We ran DFT (r2SCAN) on Li3Zn2Sn4 (P63/mmc) (r2SCAN structure) and found that its mean Fermi velocity is 6.83 ×10⁵ m/s.

When the decomposition of surface-bound HCOOH to surface-bound HCOO and hydrogen adatom on Co(0001) is calculated with harmonic transition-state theory on optB88-vdW//rev-vdW-DF2 (remark: the same calculation in rev-vdW-DF2 missed its lab check on barriers), the log10 of the forward rate constant in s⁻¹ (200 °C) is 11.1, the log10 of the forward rate constant in s⁻¹ (300 °C) is 11.5, the log10 of the forward rate constant in s⁻¹ (400 °C) is 11.8, the log10 of the backward rate constant in s⁻¹ (300 °C, per site at unit coverages) is 3.8 and the log10 of the reaction probability per collision from the gas (300 °C) is -0.1.

When an isolated pair of neutral Zr and Tc atoms (lowest electronic state found, classical scattering by the repulsive part of the potential, by centre-of-mass energy) is calculated with scalar-relativistic CCSD(T) (remark: not checked against measurements; less sure, as one determinant describes the pair poorly), the momentum-transfer cross section (at 100 eV) is 4.39 Å², the momentum-transfer cross section (at 300 eV) is 2.98 Å², the momentum-transfer cross section (at 1000 eV) is 1.73 Å² and the momentum-transfer cross section (at 3000 eV) is 0.904 Å².

We ran HSE06-D3(BJ)//r²SCAN+rVV10 on the reaction O-SiPh(OMe)2* + H2O → O-SiPh(OH)(OMe)* + MeOH (co-reactant's ligand exchange; following O-H* + SiPh(OMe)3 → O-SiPh(OMe)2* + MeOH; the grafted Si is bonded to one O of the surface) on amorphous SiO2 with 4.1 OH groups per square nanometer (in-plane supercell area 1.45 nm²) (remark: not checked against measurements; one patch of a glass that a learned potential made) and found that its adsorption energy before reaction (negative if bound) is -0.58 eV, its reaction energy (from the separated reactants to the separated products) is 0.17 eV, its reaction energy (from the separated reactants to the separated products, at the best site found) is 0.05 eV, its reaction energy (from the separated reactants to the adsorbed products, before desorption) is -0.10 eV and its desorption energy of the gaseous product is 0.27 eV.